First-principles data

[r2SCAN] skutterudite IrP3(310) surface (Im-3, #204), top layer P, then 2 P, 2 P (out of 3 P) and 2 Ir and, on the other side, top layer P (out of 3 P), then 2 Ir: mean surface energy = 1.77 J/m², mean tensile surface stress averaged over directions = -0.2 N/m
[r2SCAN+rVV10] Bi3PS3 (P21/m), (10-1) surface, ending in S over S and Bi: outer atoms move out from slab middle (S) = -0.03 Å
[r2SCAN with HSE06 band edges] Bi3InMo2O12 (C2/c), Mo vacancy, in the growth that favours it most (remark: further charges may be stable): formation energy with Fermi level in mid gap = 4.86 eV
[r2SCAN] Y2Ir3Si5 (Ibam), Ir and Si on each other's sites, charge: 0: energy to exchange two nearby atoms = 1.66 eV
[r2SCAN+rVV10 with HSE06 band edges] 2H-GaSb, Sb_i center, in the growth regime where the defect forms most readily: formation energy with Fermi level at valence band top (charge +1) = 2.83 eV, formation energy with Fermi level at valence band top (charge 0) = 3.06 eV, formation energy with Fermi level at valence band top (charge -1) = 3.66 eV, formation energy with Fermi level at valence band top (charge -2) = 5.20 eV, formation energy with Fermi level at valence band top (charge -3) = 5.59 eV
[r2SCAN with HSE06 band edges] GaAg2BO4 (I-4, #82), H_i center, assuming phase equilibrium with the bulk decomposition products: formation energy with Fermi level at valence band top (charge +1) = -0.04 eV, formation energy with Fermi level at valence band top (charge 0) = 2.00 eV, formation energy with Fermi level at valence band top (charge -1) = 4.78 eV
[r2SCAN] CuAg4F5(100) surface (I4/m, #87), top layer F, then Ag: moment within spheres of topmost atoms (Cu) = 0.84 μB
[r2SCAN with HSE06 band edges] RuYNaH6 (F-43m, #216), v_Y center, in the growth regime where the defect forms most readily (remark: further charges may be stable): formation energy with Fermi level in mid gap = 6.70 eV
[HSE06] rutile-type MgH2(110) surface, top layer H, then Mg2H2, from the bulk band edges: electron affinity = 2.43 eV
[HSE06] RuP3 (P-1), (001) surface, ending in P over Ru, from the bulk band edges: ionization energy = 5.88 eV
[r2SCAN with HSE06 band edges] post-perovskite MgGeO3: p type limit above valence band = 1.26 eV, n type limit below conduction band = 1.09 eV
[r2SCAN+rVV10] Cu2SO4 (Fddd, #70), neutral v_Cu center, copper-rich environment: unrelaxed formation energy = 0.10 eV, change of net moment = 1 μB
[PBE0] Si2N2O (Cmc21, #36), Al_Si–v_N (remark: Al_Si–v_N can rearrange into a lower defect): transition level above valence band (0/-1) = 4.57 eV, transition level above valence band (-1/-2) = 5.14 eV
[r2SCAN] PtNi3Si4(100) surface (Pm, #6), top layer Si, then NiPt, Si and Si and, on the other side, top layer Si, then 2 Ni: mean surface energy = 2.16 J/m², mean tensile surface stress averaged over directions = 2.2 N/m
[r2SCAN+rVV10 with HSE06 band edges] SrS3 (Aea2), Br on S's site, site 8b at 0.14 0.17 0.64 (remark: further charges may be stable): unpaired electrons (charge 0) = 1, unpaired electrons (charge -1) = 0.00
[r2SCAN with HSE06 band edges] Ti2Ni2GaSb (I-42d), Ga vacancy, in the growth that favours it most (remark: further charges may be stable): formation energy with Fermi level in mid gap = 3.35 eV
[r2SCAN] Rh5NiMg2B2 (P4/mbm, #127), dilute-limit Al incorporation (remark: it replaces Ni; with a chemical potential of -0.33 eV for the replaced atom): heat of solution from its element = -3.09 eV
[r2SCAN] pyrochlore Ru2Gd2O7(100) surface, top layer half a plane of Gd2Ru2, then O: surface energy = 2.04 J/m²
[r2SCAN] m-HfO2, Si_Hf–Ti_Hf (remark: some electrons of Si_Hf–Ti_Hf(-3) may be the host's own; some electrons of Si_Hf(-2) may be the host's own): binding energy (positive if they attract) (Si_Hf(-2) + Ti_Hf(-1) → Si_Hf–Ti_Hf(-3)) = 0.06 eV
[r2SCAN] ZrFe4Al8 (I4/mmm), (101) surface, ending in Al over Fe2Al2: work function = 4.25 eV
[HSE06] CuAu-type GaInAs2, Si_Ga–v_As, long-range-ordered alloy: transition level above valence band (+2/+1) = 0.09 eV, transition level below conduction band (+2/+1) = 0.53 eV, transition level above valence band (+1/0) = 0.36 eV, transition level below conduction band (+1/0) = 0.27 eV
[r2SCAN] MgNa2Cl4(010) surface (Pbam, #55), top layer Cl, then Na: filled surface states above valence top = 0.14 eV, empty surface states below conduction bottom = 0.20 eV, tensile surface stress averaged over directions = -0.1 N/m
[r2SCAN+rVV10 with HSE06 band edges] CuAu-I AlInAs2, As_In center (remark: further charges may be stable): unpaired electrons (charge +2) = 0.00, unpaired electrons (charge +1) = 1, unpaired electrons (charge 0) = 0.00
[r2SCAN] NbSnSe2(10-11) surface (P63/mmc, #194), top layer Se, then Se and Nb: work function = 4.61 eV
[r2SCAN with HSE06 band edges] scheelite-type VScO4, O_i center: transition level above valence band (+2/+1) = 0.79 eV, transition level below conduction band (+2/+1) = 3.19 eV, transition level above valence band (+1/0) = 1.23 eV, transition level below conduction band (+1/0) = 2.75 eV, transition level above valence band (0/-2) = 2.56 eV, transition level below conduction band (0/-2) = 1.42 eV
[r2SCAN] Cu2HgSnSe2S2 (C2), (001) surface, ending in half a plane of Hg over Se: mean surface energy = 0.38 J/m², mean tensile surface stress averaged over directions = 0.1 N/m
[r2SCAN] FeTaAs(001) surface (Pnma, #62), top layer Fe, then As: moment within spheres of topmost atoms (Fe) = 2.85 μB
[r2SCAN] 4H-SiC, As_Si–P_Si: metastable transition level above valence band (+2/+1) = 2.32 eV, metastable transition level above valence band (+1/0) = 2.39 eV
[HSE06] SrCaF4 (R-3m), (01-15) surface, ending in F over Sr, from the bulk band edges: electron affinity = -0.47 eV
[r2SCAN] Sc0.75Y0.25B12 (Fm-3m, #225), randomly substituted solid solution: volume = 7.9 Å³ per atom
[r2SCAN] YbSe2(111) surface (P4/nmm, #129), top layer Yb, then Se: work function = 4.80 eV
[r2SCAN+rVV10 with HSE06 band edges] alpha-Mo2HfO8, Cl_O center, crystallographic site 12i, (x, y, z) = (0.05, 0.36, 0.8) (remark: further charges may be stable): unpaired electrons (charge +1) = 0.00, unpaired electrons (charge 0) = 1